Calculated properties

HfSn2, (0001)-oriented film, ~13 Å thick, outermost Sn replaced by Ga; PBE; density of states within about 0.2 eV of the Fermi energy: 0.556 states/eV per atom
hexagonal ordered W0.5Mo0.5Sb [P-6m2, no. 187], (11-20) slab, 7.1 Å thin film; AM05; density of states within about 0.2 eV of the Fermi energy: 0.712 states/eV per atom
orthorhombic HfPtSi2 [Pmc21, no. 26], (010) slab, 13.6 Å thin film; PBEsol; density of states within about 0.2 eV of the Fermi energy: 0.567 states/eV per atom
tetragonal Mn2IrAu [P4/mmm, no. 123], (110) slab, 7.9 Å thin film; PBEsol (remark: not the ground state); density of states within about 0.2 eV of the Fermi energy: 1.149 states/eV per atom; spin polarisation in the vicinity of the Fermi level: 12.97 %; maximum local spin moment: 3.760 Bohr magnetons
hcp cobalt [P63/mmc, no. 194], (0001) slab, 18.1 Å thin film; PBE; density of states within about 0.2 eV of the Fermi energy: 0.892 states/eV per atom; spin polarisation in the vicinity of the Fermi level: -66.30 %; maximum local spin moment: 1.737 Bohr magnetons
orthorhombic CrVP2 [Imm2, no. 44], (010) slab, 9.4 Å thin film; WC (remark: doubtful); density of states within about 0.2 eV of the Fermi energy: 0.820 states/eV per atom
tetragonal LaRhGe3 [I4mm, no. 107], (100) slab, 8.8 Å thin film; PBEsol; density of states within about 0.2 eV of the Fermi energy: 0.482 states/eV per atom
rhombohedral BaPtZnGa [R3m, no. 160], (11-20) slab, 8.8 Å thin film; LDA; density of states within about 0.2 eV of the Fermi energy: 0.640 states/eV per atom
hexagonal MgScPtSi [P63mc, no. 186]; LDA; density of states within about 0.2 eV of the Fermi energy: 0.293 states/eV per atom
PtNi3 [C2/m], (001) surface, 8.5 Å film; PBE; density of states within about 0.2 eV of the Fermi energy: 1.690 states/eV per atom; spin polarisation in the vicinity of the Fermi level: -76.37 %; maximum local spin moment: 0.823 Bohr magnetons
MgO, (001) film, about 8 Å thick, with Ni for the outermost Mg; WC; density of states within about 0.2 eV of the Fermi energy: 0.268 states/eV per atom; spin polarisation in the vicinity of the Fermi level: -48.15 %; maximum local spin moment: 1.397 Bohr magnetons
monoclinic Ta3Ge4Si2 [C2, no. 5], (001) slab, 13.4 Å thin film; optB88-vdW; density of states within about 0.2 eV of the Fermi energy: 0.632 states/eV per atom
Pd [Fm-3m], (001) surface, 21.3 Å film; WC; density of states within about 0.2 eV of the Fermi energy: 2.165 states/eV per atom
PdAuSn8 [C222]; optB88-vdW; density of states within about 0.2 eV of the Fermi energy: 0.392 states/eV per atom
monoclinic Ta2PdS6 [C2/m, no. 12], free-standing 2D crystal, 1-layer; rev-vdW-DF2; density of states within about 0.2 eV of the Fermi energy: 0.141 states/eV per atom
copper, (001) slab, 8.9 Å thin film; WC; density of states within about 0.2 eV of the Fermi energy: 0.321 states/eV per atom